Task: estimate the DFT-r2SCAN result for YSc3Sb3Te [#38].
Answer: density 5.586 g/cm³, mean distance to the nearest neighbour 2.937 Å, lattice constant a 4.220 Å, lattice constant b 11.96 Å, lattice constant c 8.443 Å and mean distance from Sc to its 6 nearest neighbours 2.968 Å

Task: estimate the DFT-r2SCAN result for NbVAu10 [#12] (remark: not the ground state).
Answer: density 16.74 g/cm³, mean distance to the nearest neighbour 2.838 Å, lattice constant a 8.490 Å, lattice constant b 8.100 Å, lattice constant c 6.463 Å and β of the conventional cell 109.3 °

Q: What does DFT-PBEsol give for Cr3MoFe2 [#38]?
A: The density is 8.556 g/cm³, the mean distance to the nearest neighbour is 2.438 Å, the lattice constant a is 2.928 Å, the lattice constant b is 3.981 Å, the lattice constant c is 12.11 Å and the mean distance from Cr to its 8 nearest neighbours is 2.479 Å.

Task: estimate the HSE06+D3 result for Hg6AsP3Cl4 [#1].
Answer: density 6.358 g/cm³, mean distance to the nearest neighbour 2.375 Å, lattice constant a 6.097 Å, lattice constant b 8.297 Å, lattice constant c 8.804 Å and mean distance from As to its 3 nearest neighbours 2.458 Å

Task: estimate the DFT-HSE06 result for KLiAgVO4 [#82].
Answer: density 3.981 g/cm³, mean distance to the nearest neighbour 1.955 Å, mean distance from Ag to its 4 nearest neighbours 2.395 Å and mean distance from Li to its 4 nearest neighbours 2.002 Å

Q: What does DFT-r2SCAN give for Ga4AlIn3As6Sb2 [#8]?
A: The density is 5.286 g/cm³, the mean distance to the nearest neighbour is 2.533 Å, the lattice constant a is 14.59 Å, the lattice constant b is 8.415 Å, the lattice constant c is 8.394 Å and the β of the conventional cell is 125.0 °.

Q: What does DFT-HSE06 give for La4SnPbO10 [#10]?
A: The density is 7.851 g/cm³, the mean distance to the nearest neighbour is 2.237 Å, the lattice constant a is 6.589 Å, the lattice constant b is 3.416 Å, the lattice constant c is 9.790 Å and the β of the conventional cell is 91.07 °.

Task: estimate the DFT-PBEsol result for Pd5AuInSb [#38].
Answer: density 12.44 g/cm³, mean distance to the nearest neighbour 2.767 Å, lattice constant a 4.654 Å, lattice constant b 5.713 Å, lattice constant c 9.697 Å and mean distance from Pd to its 12 nearest neighbours 2.836 Å